First-principles data

We ran HSE06 hybrid DFT on the (110) surface of ScHfP2 (I41/amd) (9.2 Å film) and found that its DOS near EF (about ±0.2 eV) is 0.253 states/eV per atom.

We ran GGA-PBEsol on Ni₅AlAs (P4/mmm, No. 123) and found that its DOS near EF (about ±0.4 eV) is 0.381 states/eV per atom.

When a (100) film of FePd₂Cu (about 8 Å thick ({110} on the underlying tetragonal axes), with Ni for the outermost Cu) is calculated with DFT-LDA, the DOS near EF (about ±0.2 eV) is 0.999 states/eV per atom, the DOS spin polarization near EF is -65.19 % and the maximum spin magnetic moment on a single atom is 3.239 μB.

We ran optPBE-vdW on Cr substituting for Fe in ZrFeZn4 (F-43m) (1 in 4) (remark: doubtful) and found that its substitutional energy is 0.08 eV.

When Co4Pt5Ni4 (I4/m) is calculated with r2SCAN meta-GGA, the a is 9.423 Å, the unit-cell parameter c is 3.721 Å, the density ρ is 14.53 g/cm3, the average nearest-neighbour interatomic distance is 2.508 Å and the shortest nearest-neighbor distance is 2.489 Å.

We ran GGA-PBEsol on the (100) surface of Sc2MoGa5 (I4mm) (15.3 Å film) and found that its E_vac − EF is 4.41 eV.

When N-site P (P_N) in AgH₃NBr (P2₁/m, No. 11) (1 in 12) is calculated with PET-OMat-S (machine-learned potential), the substitutional energy is 1.48 eV.

We ran r2SCAN+SOC on neutral interstitial Ru (Ruᵢ) in La₂RuSi (R3m, No. 160) (28-atom cell, from the pure elements) (remark: doubtful: it includes the strain energy of another functional's geometry) and found that its E_form is -0.10 eV.